DFT results

Calculations on ScZrOs2 (Fm-3m) with r2SCAN meta-GGA yield a total magnetic moment per atom of 0.00 μB per atom. Calculations on NaGaSi2O6 (Pbca) with BEEF-vdW yield a total magnetic moment per atom of 0.00 μB per atom. Calculations on YFe4Ge2 (P4_2/mnm) with r2SCAN meta-GGA yield a total magnetic moment per atom of 1.41 μB per atom. Calculations on HgBe7Te8 (Pm) with r2SCAN+rVV10 yield a total magnetic moment per atom of 0.00 μB per atom. With r2SCAN+rVV10, we obtain for NaSrBi2Se4 (I-4m2) a total magnetic moment per atom of 0.00 μB per atom. Calculations on Zr2SnO6 (P4_2/mnm) with r2SCAN meta-GGA yield a total magnetic moment per atom of 0.00 μB per atom. Calculations on LiTiAs (P63/mmc) with r2SCAN meta-GGA yield a total magnetic moment per atom of 0.50 μB per atom. With r2SCAN meta-GGA, we obtain for Nb10ZnAl4 (P2/m) a total magnetic moment per atom of 0.00 μB per atom. With r2SCAN meta-GGA, we obtain for TiCoZn2 (F-43m) a total magnetic moment per atom of 0.00 μB per atom. With r2SCAN+rVV10, we obtain for RbCu(OH)4 (Amm2) a total magnetic moment per atom of 0.00 μB per atom. With HSE06+D3, we obtain for MnMo17S36 (Amm2) (remark: the magnetic order is undecided) a total magnetic moment per atom of 0.02 μB per atom. With r2SCAN meta-GGA, we obtain for Ni4Zn3Sn (C2/m) a total magnetic moment per atom of 0.00 μB per atom. With r2SCAN+U, we obtain for BaLa2Fe2O7 (P4_2/mnm) a total magnetic moment per atom of 0.00 μB per atom. Calculations on Ag2CdGeTe3Se (Cm) with r2SCAN+rVV10 yield a total magnetic moment per atom of 0.00 μB per atom. With r2SCAN+rVV10, we obtain for Zn3Te2Se (Cc) a total magnetic moment per atom of 0.00 μB per atom. Calculations on Mn2FeGaAl2 (C2/m) with r2SCAN meta-GGA yield a total magnetic moment per atom of 0.00 μB per atom. Calculations on Ca3Al3Ge2TaO14 (P321) with HSE06 hybrid DFT yield a total magnetic moment per atom of 0.00 μB per atom. Calculations on SrMg2AlN3 (Pbca) with r2SCAN meta-GGA yield a total magnetic moment per atom of 0.00 μB per atom. With r2SCAN meta-GGA, we obtain for Mg(BF4)2 (I4/m) a total magnetic moment per atom of 0.00 μB per atom. With r2SCAN meta-GGA, we obtain for PtAu7 (Fm-3m) a total magnetic moment per atom of 0.00 μB per atom. Calculations on BaCoO2 (Cmmm) with r2SCAN+U yield a total magnetic moment per atom of 0.00 μB per atom. With r2SCAN meta-GGA, we obtain for MnRh2GaAl3 (R3m) a total magnetic moment per atom of 0.00 μB per atom. With r2SCAN meta-GGA, we obtain for Hf3Si4AsTe (Pmmn) a total magnetic moment per atom of 0.00 μB per atom. Calculations on WMn3B4 (Pm) with r2SCAN meta-GGA yield a total magnetic moment per atom of 0.90 μB per atom. With HSE06 hybrid DFT, we obtain for CaLaAlGeN4 (I-4) a total magnetic moment per atom of 0.00 μB per atom. Calculations on TmAgSi (P-62m) with r2SCAN meta-GGA (remark: 4f moments left out) yield a total magnetic moment per atom of 0.00 μB per atom. With r2SCAN meta-GGA, we obtain for SrTiO3 (Ima2) a total magnetic moment per atom of 0.00 μB per atom. With r2SCAN meta-GGA, we obtain for Mo3CP (Cmcm) a total magnetic moment per atom of 0.00 μB per atom. Calculations on Sc2ZrPb3B4 (P-6m2) with r2SCAN meta-GGA yield a total magnetic moment per atom of 0.00 μB per atom. Calculations on Pt4Ge8P (Pm-3m) with r2SCAN meta-GGA yield a total magnetic moment per atom of 0.00 μB per atom. With HSE06+D3, we obtain for TlAl7P8S32 (P-4) a total magnetic moment per atom of 0.00 μB per atom. Calculations on body-centered cubic W with r2SCAN meta-GGA yield a total magnetic moment per atom of 0.00 μB per atom.